Simulation summary

* CsYSnCl6 (space group P312), (11-20) face, 10.8 Å thick: MGGAC ionization energy 6.7 eV
* Pd7SnGe2 (space group I4/mmm), (100) surface, 6.0 Å film: r²SCAN+SOC density of states within about 0.2 eV of the Fermi level 0.343 states/eV per atom